Q: What does r2SCAN on HSE06 geometries give for a pair made of B replacing Si and Cl replacing C in 4H-SiC (4H polytype, charge +1, spin 1/2, on the hexagonal site of C and the quasi-cubic site of Si, about C1 symmetry, nucleus: Si with 4 C at 1.89 to 1.91 Å and 1 Si at 2.64 Å, 2.64 Å from the atom with the most spin) (remark: the isotropic part lacks core polarization)?
A: The Si-29 contact hyperfine constant is 0.85 MHz and the ²⁹Si dipolar hyperfine coupling T (A∥ = a_iso + 2T) is -1.35 MHz.

Task: estimate the DD-PBE0 on HSE06 geometries result for a pair made of a single vacancy and Li in an interstitial position in Si (charge +1, spin 1, about C3v symmetry, nucleus: Si with 4 Si at 2.35 to 2.36 Å, 5.78 Å from the atom with the most spin, mean of 6 alike) (remark: the isotropic part lacks core polarization).
Answer: Si-29 contact hyperfine constant -3.06 MHz and ²⁹Si dipolar hyperfine coupling T (A∥ = a_iso + 2T) -1.10 MHz